Computed values

When LiPd2Cu2 (space group R-3m) is calculated with r2SCAN, the K<sub>0</sub> is 133 GPa.
We ran PBEsol on Pd<sub>2</sub>BeB (space group No. 38) and found that its K<sub>0</sub> is 222 GPa.
We ran r2SCAN on CoCuAl<sub>3</sub> (space group No. 156) and found that its K<sub>0</sub> is 135 GPa.
When AuGaTe2 (space group P42/mbc) is calculated with r2SCAN+rVV10, the K<sub>0</sub> is 33 GPa.
We ran r2SCAN+rVV10 on BiSbTe<sub>2</sub>Se (space group No. 160) and found that its K<sub>0</sub> is 33 GPa.
We ran r2SCAN+rVV10 on α-Cs<sub>2</sub>CdI<sub>4</sub> and found that its K<sub>0</sub> is 10 GPa.
We ran r2SCAN on β-MoGe2 (space group I4/mmm) and found that its K<sub>0</sub> is 177 GPa.
We ran r2SCAN+rVV10 on Ra<sub>6</sub>Pt<sub>2</sub>TlBi (space group No. 31) and found that its K<sub>0</sub> is 25 GPa.
We ran r2SCAN on Y<sub>4</sub>AsSe<sub>3</sub> (space group No. 123) and found that its K<sub>0</sub> is 83 GPa.
When ZnSi2As2 (space group I41/amd) is calculated with r2SCAN+rVV10, the K<sub>0</sub> is 82 GPa.
We ran r2SCAN on Mn<sub>10</sub>FeGe<sub>9</sub>N<sub>20</sub> (space group No. 82) and found that its K<sub>0</sub> is 165 GPa.
When SrCoN (space group Cmcm) is calculated with r2SCAN, the K<sub>0</sub> is 66 GPa.
When Ba3Y4O9 (space group R3) is calculated with r2SCAN, the K<sub>0</sub> is 112 GPa.
We ran r2SCAN on Hf<sub>3</sub>Ta<sub>4</sub>Mo<sub>4</sub>Re (space group No. 160) and found that its K<sub>0</sub> is 207 GPa.
We ran r2SCAN on RbWN<sub>2</sub> (space group No. 227) and found that its K<sub>0</sub> is 123 GPa.
When Mg<sub>15</sub>CoO<sub>16</sub> (space group No. 166) is calculated with r2SCAN+U, the K<sub>0</sub> is 168 GPa.
We ran r2SCAN+rVV10 on SrSn<sub>2</sub>P<sub>2</sub> (space group No. 166) and found that its K<sub>0</sub> is 51 GPa.
When PbMo<sub>6</sub>O<sub>12</sub> (space group No. 148) is calculated with r2SCAN, the K<sub>0</sub> is 95 GPa.
When ordered Mg<sub>0.25</sub>Zn<sub>0.75</sub>Sb (space group No. 7) is calculated with r2SCAN+rVV10, the K<sub>0</sub> is 52 GPa.
We ran r2SCAN on LiSc<sub>2</sub>O<sub>3</sub> (space group No. 164) and found that its K<sub>0</sub> is 131 GPa.
We ran r2SCAN+rVV10 on LiAl6Si (space group R-3m) and found that its K<sub>0</sub> is 56 GPa.
When In4Se2S3 (space group P-3m1) is calculated with PBEsol, the K<sub>0</sub> is 32 GPa.
We ran PBEsol on Sc<sub>3</sub>HfN<sub>4</sub> (space group No. 221) and found that its K<sub>0</sub> is 235 GPa.
When Mn<sub>3</sub>Ta<sub>2</sub>O<sub>8</sub> (space group No. 88) is calculated with r2SCAN, the K<sub>0</sub> is 141 GPa.
We ran r2SCAN+U on BiNiO<sub>4</sub> (space group No. 109) and found that its K<sub>0</sub> is 146 GPa.
When Al<sub>2</sub>TiV<sub>2</sub>O<sub>10</sub> (space group No. 2) is calculated with r2SCAN+U, the K<sub>0</sub> is 100 GPa.
We ran r2SCAN+rVV10 on Ge<sub>4</sub>Te<sub>5</sub> (space group No. 164) and found that its K<sub>0</sub> is 32 GPa.
We ran r2SCAN on Mg<sub>2</sub>Hf<sub>2</sub>PdCdB<sub>6</sub> (space group No. 156) and found that its K<sub>0</sub> is 148 GPa.
We ran r2SCAN on Ti7GaC8 (space group Fm-3m) and found that its K<sub>0</sub> is 251 GPa.
We ran r2SCAN on BaZnSiO<sub>4</sub> (space group No. 33) and found that its K<sub>0</sub> is 88 GPa.
We ran r2SCAN+U on Sr<sub>3</sub>Fe<sub>2</sub>TeO<sub>9</sub> (space group No. 164) and found that its K<sub>0</sub> is 151 GPa.
We ran r2SCAN on CaTb3Sc4Te8 (space group R-3m) and found that its K<sub>0</sub> is 63 GPa.